Calculations on sodium palladium hydride (Na2PdH2) [I4/mmm] with HSE yield a calculated bandgap of 0.0 eV.
With r²SCAN+rVV10, we obtain for La3SbS2 [Immm] a number of electrons in occupied 5d states per La atom of 2.0, a number of electrons in occupied 4f states per La atom of 0.2, an occupied La 4f band center relative to the Fermi level of -2.26 eV, a number of electrons in occupied 5s states per Sb atom of 1.4, an occupied Sb 5s band center relative to the Fermi level of -9.36 eV and a number of electrons in occupied 5p states per Sb atom of 3.6.
Calculations on Ba2MgIn6 [P-3m1] with r²SCAN yield a K0 of 38 GPa.
Calculations on LiTlMoCl6 [C2] with r²SCAN+U+rVV10 yield a volume magnetization μ0M of 0.096 T.
With r²SCAN+rVV10, we obtain for SiAsSe3 [R-3] a stiffness matrix element C11 of 73.9 GPa, a stiffness matrix element C12 of 20.7 GPa, a stiffness matrix element C13 of 5.6 GPa, a stiffness matrix element C33 of 13.2 GPa, a stiffness matrix element C44 of 3.3 GPa and a stiffness matrix element C14 of -0.1 GPa.
With r²SCAN+rVV10, we obtain for C14H6Ag2N2O10U [P-1] a number of electrons in occupied 1s states per H atom of 0.7 and a normalized first moment of the occupied H 1s projected density of states about the VBM of -6.22 eV.
With r²SCAN+rVV10, we obtain for C11H16Cl2N2OPd [C2] an effective mass mn* for electrons 3° away from the c axis of 2.6 m_e, a me*[010] of 4.9 m_e and an electron effective mass at 3° from the normal to the bc plane of 37 m_e.
Calculations on Ca8In2Bi intermetallic [C2/m] with r²SCAN yield a number of electrons in occupied 5s states per In atom of 1.6, an occupied In 5s band center relative to the Fermi level of -5.54 eV, a number of electrons in occupied 5p states per In atom of 3.9, an occupied In 5p band center relative to the Fermi level of -1.41 eV, a number of electrons in occupied 6s states per Bi atom of 1.9 and an occupied Bi 6s band center relative to the Fermi level of -11.28 eV.
Calculations on strontium yttrium sulfide (SrY2S4) [Pnma] with HSE yield a calculated bandgap of 2.8 eV. Measurements on it find a band gap of 3.1 eV (orthorhombic).
Calculations on TiCoIn intermetallic [Cmcm] with r²SCAN yield a size of the Co NMR quadrupolar coupling CQ of 73.5 MHz, a frequency of the uppermost Co NQR line of 15.6 MHz, an indium electric field gradient (Vzz) of -11.6 ×10²¹ V/m², a η of the EFG at In of 0.33, a size of the In NMR quadrupolar coupling CQ of 216 MHz and a frequency of the uppermost In NQR line of 35.7 MHz.
Calculations on hafnium nickel phosphide (Hf4NiP) [P4/mcc] with r²SCAN yield a resistivity × MFP, worst axis of 22.0 ×10⁻¹⁶ Ω m².
With r²SCAN, we obtain for calcium nickel antimonide (CaNi2Sb) [R-3m] a shear modulus μ of 34.3 GPa, a Young's modulus of 89.3 GPa, a negative ratio of transverse to axial strain of 0.30, a volumetric mass density of 5.96 g/cm^3, an inverse volume compressibility of 66.3 GPa and a Ranganathan–Ostoja-Starzewski anisotropy index of 2.4.